Calculated properties

According to r2SCAN+U, MgMo2O5 (Cmcm) has a bulk modulus B_0 of 167 GPa.